Simulation summary

r²SCAN run on InGaZnO4 quenched into the amorphous state at 270 K ps⁻¹, O atom (bonded to 2 In and 1 Zn; 3.09 Å from the defect) at interstitial H (charge +1; as a hydroxyl; nearest metals Ga at 2.5 Å, Zn at 2.5 Å, Ga at 2.7 Å, Ga at 3.4 Å and In at 3.4 Å) (remark: not checked against measurements; a learned potential made the glass; without the cell's charged background, about 0.2 eV higher per unit of positive charge; with the core hole its sign may differ) finished: initial-state O 1s binding-energy shift (relative to its element's mean in the defect-free film) = -0.22 eV, initial-state O 1s binding-energy shift (relative to the same atom without the defect) = 0.11 eV